## Mo1 Si2 (I4/mmm), cleavage along a (001) plane doped with Al at Mo sites, C11b structure, 2.44 Al per nm² or 1 per 4 primitive cells of the plane, neutral cell, cut between atomic planes 1.33 Å apart, with Si outermost on both sides
DFT-r2SCAN results
rigid separation energy (at a rigid opening of 0.25 Å): 0.367 J/m²
rigid separation energy (at a rigid opening of 0.45 Å): 0.947 J/m²
rigid separation energy (at a rigid opening of 0.54 Å): 1.232 J/m²
rigid separation energy (at a rigid opening of 0.65 Å): 1.580 J/m²
rigid separation energy (at a rigid opening of 0.9 Å): 2.321 J/m²
rigid separation energy (at a rigid opening of 1.4 Å): 3.382 J/m²

## Hf1 O2 (Pca21), cleavage along the (100) plane, polar orthorhombic structure, axes b < c < a, cut between atomic planes 0.17 Å apart, with O outermost on both sides
DFT-r2SCAN results
rigid separation energy (at a rigid opening of 1.05 Å): 3.246 J/m²
rigid separation energy (at a rigid opening of 1.4 Å): 3.949 J/m²
rigid separation energy (at a rigid opening of 1.9 Å): 4.484 J/m²
rigid separation energy (at a rigid opening of 2.6 Å): 4.788 J/m²
rigid separation energy (at a rigid opening of 3.6 Å): 4.914 J/m²
rigid separation energy (rigidly separated, far apart): 4.943 J/m²

## N1 V1 (Fm-3m), cleavage along the (110) plane, cut between atomic planes 1.45 Å apart, with V and N outermost on both sides
DFT-r2SCAN results
remark: in r2SCAN the structure is unstable, or nearly so, even before it's strained; r2SCAN probably overstates the clean faces' magnetism
rigid separation energy (at a rigid opening of 1.05 Å): 3.479 J/m²
rigid separation energy (at a rigid opening of 1.4 Å): 4.275 J/m²
rigid separation energy (at a rigid opening of 1.9 Å): 4.955 J/m²
rigid separation energy (at a rigid opening of 2.6 Å): 5.433 J/m²
rigid separation energy (at a rigid opening of 3.6 Å): 5.705 J/m²
rigid separation energy (rigidly separated, far apart): 5.810 J/m²

## Be1 Cu1 (Pm-3m), cleavage along the (111) plane, cut between atomic planes 0.77 Å apart, with Cu outermost on one side and Be on the other
DFT-r2SCAN results
rigid separation energy (at a rigid opening of 0.15 Å): 0.131 J/m²
rigid separation energy (at a rigid opening of 0.3 Å): 0.432 J/m²
rigid separation energy (at a rigid opening of 0.45 Å): 0.820 J/m²
rigid separation energy (at a rigid opening of 0.6 Å): 1.245 J/m²
rigid separation energy (at a rigid opening of 0.8 Å): 1.818 J/m²
rigid separation energy (at a rigid opening of 1.05 Å): 2.487 J/m²